First-principles data

compound & symmetry & case & theory & remark & result \\
\hline
Al₃B₅N₆As₂ & Pmm2 & - & rev-vdW-DF2 & - & formation enthalpy -0.34 eV per atom \\
stannite Cu2CdSnS4 & I-42m & +1% uniaxial strain along [110] & hybrid DFT (HSE06) & - & avg. transverse strain ε_T -0.320 % \\
PbNi₂Br₆ & P3̄1m & - & SCAN & doubtful & electron band mass 1.97 m_e \\
CaPdGa & P2₁/c & - & hybrid DFT (HSE06) & - & DOS within ~0.4 eV of E_F 0.310 states/eV per atom \\